Calculated properties

compound & space group & case & theory & remark & result \\
\hline
VTa$_{2}$Si$_{2}$ & P4/mbm, No. 127 & - & WC & - & density of states within about 0.2 eV of the Fermi level 0.721 states/eV per atom \\
DyPtSb & I-4m2, No. 119 & -1% [001] uniaxial strain & rMS-RPBEl & - & magnetic moment 0.00 μB/atom \\
CrHgO$_{2}$ & R-3m, No. 166 & ferromagnetic alignment & GGA-PBEsol & - & lattice constant a 2.903 Å; lattice constant c 21.77 Å; density 8.921 g/cm³; mean distance to the nearest neighbour 2.116 Å \\
1T-hafnium disulphide & - & - & HSE06+D3(BJ) & - & calculated smallest direct gap 2.783 eV \\
PrPtPdMg & P6$_{3}$mc, No. 186 & - & GGA-PBEsol & - & density of states within about 0.2 eV of the Fermi level 2.379 states/eV per atom; spin polarisation near the Fermi level 82.67 %; largest spin moment on one atom 1.888 μB \\
Ga$_{3}$Al$_{3}$N$_{4}$Sb$_{2}$ & P3m1, No. 156 & - & r²SCAN-L & - & density of states within about 0.4 eV of the Fermi level 0.199 states/eV per atom \\
Rb$_{3}$NbO$_{4}$ & I-42m, No. 121 & (100) biaxial strain, ε = +3% & GW (G₀W₀@PBEsol) & - & calculated smallest direct gap 4.987 eV \\
MgNbCu$_{2}$ & Fm-3m, No. 225 & - & GGA-PBEsol & - & formation energy 0.09 eV/atom \\
MgMnRhPt & F-43m, No. 216 & - & HSEsol & - & elastic constant C44 102.0 GPa; largest spin moment on one atom 4.265 μB; Poisson's ratio (Hill average) 0.281; longitudinal speed of sound in a polycrystal 4.973 km/s; transverse speed of sound in a polycrystal 2.744 km/s; elastic Debye temperature 373.5 K \\
C$_{3}$H$_{9}$IGe & P2$_{1}$/m, No. 11 & - & HSE12 & - & calculated smallest direct gap 5.509 eV \\
BaCuSO & Pmmm, No. 47 & -1.5% [001] uniaxial strain & r²SCAN+D3(BJ)-ATM & - & density of states within about 0.2 eV of the Fermi level 0.340 states/eV per atom; mean Fermi velocity 4.918 10⁵ m/s \\
Cs$_{3}$Au$_{2}$I & P4/mmm, No. 123 & - & MACE-MPA-0+D3(BJ) (machine-learned potential) & - & lowest optical phonon at the zone centre (negative if imaginary) 26.24 cm⁻¹ \\
Ta$_{5}$Mn$_{4}$Ni & P4/mmm, No. 123 & pressure: 12 GPa & r²SCAN & - & lattice constant a 3.009 Å; lattice constant c 14.99 Å; density 14.47 g/cm³; mean distance to the nearest neighbour 2.597 Å; shortest distance from Ta to its first shell of neighbours 2.586 Å; longest distance from Ta to its first shell of neighbours 2.613 Å \\
wurtzite copper(I) hydride & - & (0001) biaxial strain, ε = +2.4% & TPSS & - & calculated smallest direct gap 1.441 eV \\
ordered Cs$_{0.5}$K$_{2.5}$P & P3m1, No. 156 & - & GGA-PBEsol & without LO-TO splitting & highest zone-center phonon 168 cm-1 \\
HfWTi$_{3}$C$_{5}$ & R3m, No. 160 & pressure: 2 GPa & r²SCAN & - & density of states within about 0.2 eV of the Fermi level 0.216 states/eV per atom \\
CdMn$_{3}$Se$_{2}$Te$_{2}$ & R3m, No. 160 & with the lattice vectors of CdZn$_{3}$Se$_{2}$Te$_{2}$ & r²SCAN+rVV10 & - & magnetic moment 1.87 μB/atom \\
MnTiF$_{6}$ (manganese(II) hexafluorotitanate) & R-3, No. 148 & - & r²SCAN & - & magnetic moment 0.62 μB/atom \\
Fe2CoAlC & P4/mmm & - & r²SCAN & doubtful & elastic constant C44 48.61 GPa; orbital moment of the most magnetic element 0.036 μB; Poisson's ratio (Hill average) 0.315; longitudinal speed of sound in a polycrystal 6.761 km/s; transverse speed of sound in a polycrystal 3.513 km/s; elastic Debye temperature 529.8 K \\
CaRhAs & P2$_{1}$3, No. 198 & - & PBEsol+DMFT & - & calculated band gap 0.00 eV \\
RhMnNi2Se8 & C2/m & at 2 GPa & GGA-PBEsol & not the ground state & magnetic moment 0.22 μB/atom \\
Pb$_{3}$Zn$_{2}$Te$_{5}$ & R-3m, No. 166 & - & GGA-PBEsol & - & volume 28.6 Å³/atom \\
GeCPb$_{6}$ & Cmm2, No. 35 & - & r²SCAN & - & formation energy 0.40 eV/atom \\
Hf$_{3}$Ga$_{2}$ & P4/mbm, No. 127 & - & GGA-PBEsol & - & elastic constant C33 163.6 GPa; elastic constant C44 104.6 GPa; Poisson's ratio (Hill average) 0.255; longitudinal speed of sound in a polycrystal 4.407 km/s; transverse speed of sound in a polycrystal 2.526 km/s; elastic Debye temperature 314.8 K \\